Calculated properties

r2SCAN+rVV10 gives C7H8N2O2 (space group P-1) a conduction-band effective mass of 6.70 m_e.
DFT (r2SCAN) predicts that Na2CaV4O12 (space group P4/nbm, No. 125) has a conduction-band effective mass of 34.00 m_e.
DFT (r2SCAN) predicts that SrInNbO5 (space group C2/c) has a conduction-band effective mass of 0.63 m_e.
DFT (r2SCAN) predicts that AgPtF6 (space group C2/m, No. 12) has a conduction-band effective mass of 6.50 m_e.
DFT (r2SCAN) gives Ba2Sn (space group Fm-3m, No. 225) a conduction-band effective mass of 1.10 m_e.
DFT (r2SCAN) predicts that PbNpZrO6 (space group P-31c, No. 163) has a conduction-band effective mass of 15.00 m_e.
DFT (r2SCAN) predicts that Gd3In5O12 (space group Ia-3d) has a conduction-band effective mass of 0.30 m_e.
r2SCAN+U+rVV10 predicts that K2VCl4 (space group I4/mmm) has a conduction-band effective mass of 1.30 m_e.
r2SCAN+U predicts that AcBiCr2O6 (space group R3, No. 146) has a conduction-band effective mass of 0.49 m_e.
DFT (r2SCAN) predicts that NaMg2GaS4 (space group I-42m) has a conduction-band effective mass of 0.30 m_e.
r2SCAN+rVV10 gives Cs2SnI2Cl4 (space group I4/mmm, No. 139) a conduction-band effective mass of 0.42 m_e.
DFT (r2SCAN) gives Li2S2 (space group P42/mnm) a conduction-band effective mass of 0.60 m_e.